Calculated properties

1. SiO2(101) surface (α-cristobalite) bearing 4.9 OH/nm² as single silanols, reaction O-SiH2I* + H2O → O-SiH2(OH)* + HI (co-reactant's ligand exchange; following O-H* + SiH2I2 → O-SiH2I* + HI; the grafted Si is bonded to one O of the surface), 1.63 nm² simulation cell: transition-state theory on ωB97M-V//r2SCAN+rVV10 with a CCSD(T) cluster correction (remark: r2SCAN+rVV10 missed its lab check on barriers) log10[k(300 °C)/s⁻¹], starting from the adsorbed state 5.9, log10[k(400 °C)/s⁻¹], starting from the adsorbed state 6.8
2. clean Ge(001)-2×1, reaction SnH4(g) → SnH3* + H* (dissociative adsorption) at the two atoms of one dimer (bare Ge and bare Ge), 2.56 nm² cell: transition-state theory on HSE06-D3(BJ)//r2SCAN+rVV10 (remark: r2SCAN+rVV10 missed its lab check on barriers; a barrierless path may exist) log10[k(300 °C)/s⁻¹], starting from the adsorbed state 10.3, log10[k(400 °C)/s⁻¹], starting from the adsorbed state 10.6, log10[k(500 °C)/s⁻¹], starting from the adsorbed state 10.8
3. β-Si3N4(0001) with 6.0 NH2 and 6.0 NH per nm², etch step (*N)2(*NH)Ge(NH2) + HCl(g) → (*N)2(*NH)GeCl + NH3(g) (HCl replacing NH2; Ge in place of the reacting Si atom), 1.50 nm² cell: transition-state theory on HSE06-D3(BJ)//r2SCAN+rVV10 with a ωB97M-V cluster correction (remark: r2SCAN+rVV10 missed its lab check on barriers; a higher saddle may lie on the way; a proton is already shared or passed in the adsorbed state; the saddle covers only a later part of the step) log base 10 of the per-second reaction rate constant of the adsorbed species at 25 °C -9.7, log base 10 of the per-second reaction rate constant of the adsorbed species at 250 °C 0.1, log base 10 of the per-second reaction rate constant of the adsorbed species at 600 °C 5.3
4. 2×1-reconstructed silicon (100) surface with each dimer capped by one OH and one H, every OH at the same end along the row, reaction O-H* + O-InMe2* → (O)2InMe* + CH4 (later ligand exchange; following O-H* + InMe3 → O-InMe2* + CH4; the grafted In is bonded to one O and one OH of the surface), computational cell spanning 1.18 nm^2: transition-state theory on r2SCAN+rVV10 (remark: this method missed its lab check on barriers) log₁₀(k/s⁻¹) for barrier crossing at 100 °C -0.7, log₁₀(k/s⁻¹) for barrier crossing at 200 °C 2.1, log₁₀(k/s⁻¹) for barrier crossing at 300 °C 3.9, log₁₀(k/s⁻¹) for barrier crossing at 400 °C 5.2
5. Si(110) (rest of the surface covered with H), reaction SnH3* + H* → SnH2* + H2(g) (elimination from an adsorbed fragment; the group's H leaves with the other site's H) at two bonded surface atoms (Ge-SnH3 and Ge-H), computational cell spanning 1.25 nm^2: transition-state theory on HSE06-D3(BJ)//r2SCAN+rVV10 with a CCSD(T) cluster correction (remark: not checked against measurements) log₁₀(k/s⁻¹) for barrier crossing at 400 °C -0.5, log₁₀(k/s⁻¹) for barrier crossing at 600 °C 2.6, log₁₀(k/s⁻¹) for barrier crossing at 800 °C 4.6, log₁₀(k/s⁻¹) for barrier crossing at 1000 °C 6.0